Calculated properties

Calculations on an O–H defect pair (O$_{i}$–H$_{i}$) in bixbyite In$_2$O$_3$ (net spin moment: 1 μB for charge +2, 0 μB for charge +1, metastable defect configuration for charge +2) with DD-r2SCAN (remark: the pair isn't bound at some charges; the host also self-traps holes; such values missed their lab check) yield a vertical photoionization energy (hole release from charge +2) of 2.35 eV.

With HSE06, we obtain for Ag on Hf's site in HfZrO4 (Pc) (net spin 2 μB at charge +1 and 1 μB at charge 0, in a metastable form at charge 0) (remark: the same atoms are lower as another defect; the host also self-traps holes; such energies were too low in their lab check) a vertical photoionization energy (hole release from charge +1) of 1.83 eV.

With r2SCAN, we obtain for a vacancy–Ba defect pair (Vac$_{O}$–Ba$_{Hf}$) in monoclinic HfO$_2$ (at the O site with 3 Hf neighbors (average distance 2.08 Å), spin moment 0 μB in the -2 charge state and 1 μB in the -3 charge state) (remark: a lower electronic state was found; one charge would lose its carrier to a band; such energies were too low in their lab check) a vertical photoionization energy (electron release from charge -3) of 0.61 eV.